DFT results

| Crystal | Space group | Functional | Result |
|---|---|---|---|
| WNi2Rh | Pmmn, orthorhombic | r2SCAN | PDOS(E_F) of tungsten 5d orbitals per eV per atom of W 1.01; PDOS(E_F) of nickel 3d orbitals per eV per atom of Ni 0.74; PDOS(E_F) of rhodium 4d orbitals per eV per atom of Rh 0.70 |
| antiperovskite La3AlN | Pm-3m, cubic | r²SCAN+rVV10 | PDOS(E_F) of lanthanum 5d orbitals per eV per atom of La 0.58; PDOS(E_F) of lanthanum 4f orbitals per eV per atom of La 0.056; PDOS(E_F) of aluminum 3p orbitals per eV per atom of Al 0.24; PDOS(E_F) of nitrogen 2p orbitals per eV per atom of N 0.033 |
| Ba2In7Ge | P-4m2, tetragonal | r2SCAN | PDOS(E_F) of barium 5d orbitals per eV per atom of Ba 0.19; PDOS(E_F) of indium 5s orbitals per eV per atom of In 0.039; PDOS(E_F) of indium 5p orbitals per eV per atom of In 0.20; PDOS(E_F) of germanium 4s orbitals per eV per atom of Ge 0.10; PDOS(E_F) of germanium 4p orbitals per eV per atom of Ge 0.35 |
| Sc4ZrIn3 | I4/mmm, tetragonal | r2SCAN | PDOS(E_F) of scandium 3d orbitals per eV per atom of Sc 1.04; PDOS(E_F) of zirconium 4d orbitals per eV per atom of Zr 1.05; PDOS(E_F) of indium 5s orbitals per eV per atom of In 0.019; PDOS(E_F) of indium 5p orbitals per eV per atom of In 0.29 |